DFT results

r²SCAN run on trigonal Ca2Nb3O6I (P-3c1) finished: theoretical least direct gap = 0.39 eV